Computed values

Mo2MnS2Se4 (space group P3m1)
functional: LDA
remark: not the ground state
V/N: 18.6 Å3/atom